DFT results

a-Al2O3 covered by crystalline MoNbN2, with 7 O/nm² at the interface was studied in r²SCAN with HSE06 band edges (remark: a learned potential made the glass; doubtful), where its hole barrier equals 2.503 eV.

Within r²SCAN with hybrid band edges, the GaN/a-La0.8Ta0.2O1.7 interface (remark: a learned potential made the glass) is found to have a hole barrier of 0.531 eV.

Within r²SCAN with HSE06 band edges, a-Al2O3 covered by largely disordered Zr3Pt, with 4.5 O/nm² at the interface (remark: a learned potential made the glass; doubtful) is found to have a hole barrier of 5.012 eV.

Within r²SCAN with HSE06 band edges, a-ZrO2 covered by Re3Nb (remark: a learned potential made the glass; doubtful) is found to have a hole barrier of 3.905 eV.

Within r²SCAN with hybrid band edges, the GaN/a-B0.7La0.3O1.09N0.27 interface (remark: a learned potential made the glass) is found to have a hole barrier of 0.323 eV.

a-ZrO2 covered by crystalline CrW was studied in r²SCAN with HSE06 band edges (remark: a learned potential made the glass; doubtful), where its hole barrier equals 3.853 eV.

the GaN/a-Nb0.8Pr0.2O2.3 interface was studied in r²SCAN with hybrid band edges (remark: a learned potential made the glass; 4f levels left out), where its hole barrier equals 0.966 eV.

a-HfO2 covered by crystalline RuTi, with 7 O/nm² at the interface was studied in r²SCAN with HSE06 band edges (remark: a learned potential made the glass; doubtful), where its hole barrier equals 3.783 eV.